Relaxed structures from a DFT study of Y on Hf's site next to interstitial H in HfSiO4 (I41/amd)

They can include metastable forms, forms that only their symmetry keeps from distorting, and reference structures, such as a clean host or a free molecule. Many lattices were held, and may come from another functional. Learned potentials proposed many of the starting structures, and made any amorphous part.

A supercell with the defect (1 H, 29 Hf, 120 O, 30 Si and 1 Y atoms, charge -1, net moment 1 μB), relaxed in HSE06:
181
Lattice="9.8718 3.2906 8.9562 3.2906 -9.8718 -8.9562 -3.2906 9.8718 -8.9562" pbc="T T T"
O -0.018 0.429 -16.762
Si -0.053 1.64 -15.673
O 1.21 -1.667 -15.274
O 1.106 1.637 -14.562
Y 3.298 1.652 -14.189
O 3.315 -0.572 -13.848
O -0.025 3.735 -13.096
Si 3.3 -1.709 -12.694
Hf -0.009 1.658 -12.694
O 2.072 -4.962 -12.267
O 4.559 1.673 -12.173
O 2.007 1.813 -12.157
H 2.771 0.078 -12.049
O 2.073 -1.768 -11.605
O 4.506 -1.677 -11.596
Si 3.29 -4.949 -11.193
Si 3.293 1.644 -11.166
Hf 0.001 4.933 -11.198
O 0.006 0.428 -10.78
O 6.605 0.424 -10.77
O -0.06 2.872 -10.764
O 6.614 2.867 -10.769
O 3.291 -6.161 -10.111
O 3.296 -3.738 -10.107
O 3.314 2.863 -10.072
O 3.294 0.446 -10.039
Hf 3.292 -8.232 -9.704
Hf 3.3 -1.656 -9.692
Si -0.005 1.646 -9.703
Si 6.591 1.646 -9.7
Hf 3.291 4.931 -9.704
O 1.225 -1.644 -9.297
O 5.372 -1.644 -9.287
O -1.217 4.947 -9.291
O 1.213 4.927 -9.294
O 5.365 4.937 -9.295
O 5.364 -4.915 -8.633
O 5.38 1.647 -8.614
O 7.803 1.646 -8.614
O 1.21 1.658 -8.621
O -1.22 8.195 -8.643
Hf 3.297 -4.944 -8.212
Si 6.588 -1.645 -8.209
Hf 3.296 1.651 -8.201
Si -0.001 4.929 -8.214
Si 6.574 4.94 -8.211
O 3.274 -7.018 -7.802
O 3.295 -2.86 -7.799
O 3.296 -0.434 -7.781
O 3.29 3.727 -7.786
O 3.293 6.151 -7.801
O 6.586 -2.854 -7.128
O 6.59 -0.424 -7.135
O -0.007 3.709 -7.139
O 6.561 3.724 -7.135
O 0.004 6.136 -7.133
O 6.559 6.156 -7.135
Hf 6.585 -4.942 -6.715
Si 3.302 -1.65 -6.712
Hf 0.002 1.636 -6.722
Hf 6.586 1.653 -6.721
Si 3.284 4.942 -6.715
Hf 0.007 8.22 -6.734
O 2.075 -4.937 -6.308
O 4.499 -4.928 -6.313
O 2.078 1.647 -6.301
O 4.509 1.647 -6.299
O 8.659 1.66 -6.298
O 2.094 8.211 -6.326
O 4.513 8.233 -6.303
O 8.586 4.935 -5.661
O 2.092 -1.655 -5.63
O 4.515 -1.643 -5.634
O 8.662 -1.642 -5.639
O 2.072 4.929 -5.636
O 4.493 4.945 -5.632
Si 3.29 -4.932 -5.228
Hf 6.589 -1.626 -5.229
Si 3.293 1.646 -5.223
Si 9.879 1.645 -5.225
Hf -0.002 4.914 -5.23
Hf 6.56 4.94 -5.222
Si 3.293 8.226 -5.229
O 6.591 -6.034 -4.849
O 6.583 -3.645 -4.786
O 0.007 0.422 -4.813
O 6.591 0.445 -4.818
O -0.004 2.844 -4.817
O 6.577 2.868 -4.813
O 0.016 6.927 -4.792
O 6.578 7.014 -4.812
O 3.298 -3.717 -4.15
O 3.286 7.01 -4.15
O 9.87 -3.719 -4.147
O 3.293 0.431 -4.146
O 9.865 0.426 -4.149
O 3.293 2.861 -4.144
O 9.894 2.852 -4.133
O 3.297 9.432 -4.139
Si 6.583 -4.879 -3.733
Hf 3.301 -1.646 -3.729
Hf 9.874 -1.647 -3.732
Si -0.001 1.635 -3.734
Si 6.585 1.654 -3.735
Hf 3.282 4.938 -3.728
Si 6.582 8.227 -3.732
O 1.223 -1.65 -3.313
O 5.37 -1.62 -3.313
O 7.803 -1.621 -3.316
O 1.215 4.907 -3.311
O 5.359 4.941 -3.313
O 7.786 4.933 -3.323
O 1.215 1.64 -2.661
O 5.371 1.647 -2.661
O 7.798 1.651 -2.652
O 5.368 8.221 -2.653
O 7.793 8.236 -2.65
O 5.369 -4.915 -2.646
O 7.795 -4.915 -2.646
Hf 9.87 -4.94 -2.238
Si 6.588 -1.636 -2.239
Hf 3.292 1.647 -2.243
Hf 9.873 1.639 -2.238
Si 6.579 4.939 -2.239
Hf 3.292 8.23 -2.24
O 3.296 -2.862 -1.84
O 9.869 -2.862 -1.828
O 3.292 -0.434 -1.83
O 9.87 -0.435 -1.826
O 3.294 3.727 -1.828
O 3.288 6.153 -1.835
O 6.592 -2.853 -1.163
O 6.587 -0.425 -1.157
O 6.58 3.724 -1.162
O 6.589 6.153 -1.16
O 6.574 10.299 -1.16
Si 3.293 -1.653 -0.754
Si 9.873 -1.649 -0.747
Hf 6.584 1.648 -0.748
Si 3.293 4.942 -0.747
Hf 6.583 8.227 -0.748
O 2.075 1.647 -0.368
O 4.512 1.647 -0.368
O 11.082 -4.929 -0.331
O 8.671 1.643 -0.335
O 4.509 8.22 -0.335
O 4.516 -1.673 0.313
O 11.089 -1.652 0.33
O 8.661 -1.644 0.334
O 8.656 4.916 0.34
O 4.515 4.963 0.32
Hf 6.583 -1.644 0.741
Si 3.293 1.644 0.715
Si 9.888 1.643 0.744
Hf 6.581 4.934 0.746
Hf 6.587 11.516 0.745
O 6.608 0.433 1.148
O 6.607 2.857 1.148
O 6.592 7.013 1.156
O 6.574 9.438 1.157
O 3.292 0.38 1.714
O 3.295 2.905 1.723
O 9.901 0.425 1.817
O 9.903 2.858 1.82
Hf 9.874 -1.645 2.236
Si 6.644 1.645 2.235
Si 6.584 8.225 2.237
O 5.38 4.947 2.64
O 7.801 4.93 2.654
O 5.482 1.646 3.343
O 7.874 1.644 3.291
O 7.795 8.22 3.318
Hf 9.894 1.641 3.736
Si 6.584 4.936 3.731
O 9.881 -0.434 4.142
O 6.595 3.73 4.819
Hf 6.576 1.647 5.22
O 8.665 1.641 5.633
O 8.66 4.933 6.306
Si 9.873 1.641 6.716
O 9.875 2.856 7.795
